DFT results

AlO₆RuSr₂ [Fm3̄m, cubic], under biaxial strain of +1% in the (001) plane | HSE06 (remark: not the ground state) | largest spin moment on one atom: 1.780 μB | energy relative to the unstrained cell: 2.338 meV/atom | mean in-plane stress, positive in tension: 3.242 GPa
Ir₃Li₃Si₂SnTi₃ [Imm2, orthorhombic], under biaxial strain of +1.5% in the (100) plane | HSE06 | volume: 14.1 Å³ per atom
AgCuPtSb [F4̄3m, cubic] | LDA (remark: doubtful: it includes the strain energy of another functional's geometry) | energy of formation: 0.05 eV per atom
Bi₂Se₄Sr₃Te₂ [R3̄m, rhombohedral] | rVV10 | hole mass (harmonic mean over directions): 0.623 m_e | shear modulus (Hill average): 22.47 GPa | Young's modulus (Hill average): 56.30 GPa | elastic constant C11: 73.67 GPa | elastic constant C12: 20.75 GPa
Al₄As₃GaN₂ [I4̄m2, tetragonal], lattice parameters set to GaAl₄N₂P₃ values | HSE06 | lowest optical phonon at the zone centre (negative if imaginary): 57.45 cm⁻¹
GaInLi₂Se₄ [I4̄2m, tetragonal] | rMS-RPBEl | volume: 25.6 Å³ per atom
Cu₂SnTe₃ [Imm2, orthorhombic] | r2SCAN | volume: 28.7 Å³ per atom
Al₂In₃P₂Sb₃ [R3m, rhombohedral] | PBEsol (remark: without LO-TO splitting) | top optical phonon: 402 cm⁻¹
Cd₃Se₂Sn₃Te₄ [C2/m, monoclinic], lattice parameters set to Pb₃Sn₃Se₂Te₄ values | PET-MAD-S 1.6 (machine-learned potential) (remark: without LO-TO splitting) | top optical phonon: 150 cm⁻¹
BaS₃Sn₂ [I4/mmm, tetragonal] | PBEsol (remark: doubtful: the gap is so narrow that the bands may be inverted) | hole mass (harmonic mean over directions): 0.092 m_e
AsIn₂N [P4/mmm, tetragonal], under 8 GPa | PET-OMat-S (machine-learned potential) (remark: without LO-TO splitting) | top optical phonon: 276 cm⁻¹
Sr2CdH6 [Fm-3m] | PET-OMAD-S (machine-learned potential) | volume: 12.4 Å³ per atom
As₄Cd₂GeSi [I4̄, tetragonal], under 3 GPa | HSE06 (remark: without LO-TO splitting) | top optical phonon: 406 cm⁻¹
Al₄AuRu₃ [Pmmm, orthorhombic] | r2SCAN+SOC | density of states within about 0.2 eV of the Fermi level: 0.201 states/eV per atom
GeTe₄Zn₂ [I4̄2m, tetragonal], under uniaxial strain of -1.5% in the [100] direction | MACE-MPA-0+D3(BJ) (machine-learned potential) | volume: 29.6 Å³ per atom
ZnZr₂ [I4/mmm, tetragonal] | PBEsol | density of states within about 0.2 eV of the Fermi level: 1.094 states/eV per atom | mean Fermi velocity: 3.303 10⁵ m/s | Drude plasma energy (mean over directions): 4.490 eV | Drude plasma energy (in the basal plane): 4.733 eV | Drude plasma energy (along c): 3.960 eV | resistivity times mean free path, ρλ (mean over directions): 9.468 10⁻¹⁶ Ω m²
Mg3Zn2S3Se2 [R3m] | r2SCAN (remark: without LO-TO splitting) | top optical phonon: 390 cm⁻¹
WVN [P2/m] | mBEEF | computed band gap: 0.00 eV
Al₂C₂Ca [P3̄m1, trigonal] | PBEsol | energy of formation: -0.24 eV per atom
Si2N2O [Cmc21] | HSE06+BSE | refractive index at 589 nm with excitons: 1.873 [experiment: refractive index = 1.74 (sinoite, at 589 nm, least principal value)]
Cd₂P₄SiSn [I4̄, tetragonal] | LDA | hole mass (harmonic mean over directions): 0.246 m_e
lithium niobite (LiNbO₂) [P6₃/mmc, hexagonal], under uniaxial strain of -2% in the [112̄0] direction | MS0 | energy relative to the unstrained cell: 5.433 meV/atom | uniaxial stress, positive in tension: -8.803 GPa
CsNi₂O₄Rb₃ [Amm2, orthorhombic] | HSE06 | computed band gap: 3.82 eV
B₆Ta₂Ti [P6/mmm, hexagonal] | r2SCAN | density: 9.828 g/cm³ | mean distance to the nearest neighbour: 1.978 Å | lattice constant a: 5.324 Å | lattice constant c: 3.267 Å | mean distance from the Ti site to its 12 nearest neighbours: 2.402 Å